Calculations on interstitial H in Cs2PdAs2 in Cmcm with the study of a defect (r²SCAN+rVV10, against HSE06's band edges) yield a defect formation energy at mid-gap under the most favorable growth conditions of 1.26 eV.
Calculations on zircon-type O₄SiZr with r²SCAN+rVV10 yield a net magnetization of 0.00 μB per atom.